Simulation summary

When Sc2InAlN4 in #8 is calculated with r²SCAN+D3(BJ), the mean electronic relative permittivity is 7.776. When KLiPb2Cl6 in #123 is calculated with PET-MAD-S 1.6 (machine-learned potential), the lowest optical phonon at the zone centre (negative if imaginary) is -166.1 cm⁻¹.